DFT (r2SCAN) run on K3BaCu7S6 (C2/m) finished: average Bader charge of K = 0.81 e, average Bader charge of Ba = 1.49 e, average Bader charge of Cu = 0.35 e, average Bader charge of S = -1.06 e
DFT (r2SCAN) run on CmO2 (Fm-3m) finished: magnitude of the Cm spin magnetic moment with spin-orbit coupling = 5.69 μB, absolute value of the spin moment μS at the O site (SOC included) = 0.16 μB, total spin moment (SOC included) = 5.82 μB per formula unit
DFT (r2SCAN) run on ZrTi₃Nb (C2/m, No. 12) finished: closest Ti–Nb contact distance = 2.72 Å, closest Zr–Nb contact distance = 2.93 Å
DFT (r2SCAN) run on BaNi2Bi2 (I4/mmm) finished: ε2^inter(3 eV) = 9.5, ε2^inter(5 eV) = 8.7
r2SCAN+rVV10 shifted to the HSE06 gap run on C9H7BrCuN3O2 (P-1) finished: computed offset of the absorption onset above the band gap = 0.03 eV, photon energy hν at the 10 per micron onset of direct absorption = 4.47 eV, α_direct at λ = 589 nm = 0.00 per μm, ideal PCE at 0.5 μm absorber thickness (direct transitions only) = 15.8 %
DFT (r2SCAN) run on NiPdGe2 (Pmc21) finished: formation energy per atom = -0.33 eV/atom
DFT (r2SCAN) run on CaRuF6 (P312) finished: largest sphere-integrated spin magnetic moment = 1.19 μB
DFT (r2SCAN) run on LaCu₄As₂ (P4₂/mnm, No. 136) finished: formation energy per atom = -0.49 eV/atom
DFT (r2SCAN) run on BaGaTeO6 (P-31c) finished: avg. Bader vol. (Ba) = 25.6 Å^3, avg. Bader vol. (Ga) = 7.1 Å^3, avg. Bader vol. (Te) = 8.6 Å^3, avg. Bader vol. (O) = 15.6 Å^3
r2SCAN+rVV10 run on KNa₂RuCl₆ (R3, No. 146) finished: convex hull distance ΔE_hull = 66 meV atom⁻¹, cohesive energy of the solid = 3.38 eV/atom, mass density = 2.65 g/cm^3
r2SCAN+rVV10 run on Rb₂ThSnTe₄ (P2/m, No. 10) finished: per-atom electron population of the occupied Rb(4p) states = 6.0, barycentre of the filled part of the Rb 4p band referenced to the valence band edge Ev = -11.50 eV, per-atom electron population of the occupied Th(6d) states = 2.4, per-atom electron population of the occupied Th(5f) states = 0.6, barycentre of the filled part of the Th 5f band referenced to the valence band edge Ev = -1.38 eV, per-atom electron population of the occupied Sn(5s) states = 1.9
DFT (r2SCAN) run on CaScNi2P2 (P-3m1) finished: plasma energy = 3.77 eV, Fermi velocity vF (rms) = 5.84 ×10⁵ m/s, resistivity–mean free path product (ρλ) = 21.3 ×10⁻¹⁶ Ω m², minimum plasma frequency = 0.53 eV, maximum Drude plasma frequency = 4.60 eV, ρλ product along the best axis = 14.4 ×10⁻¹⁶ Ω m²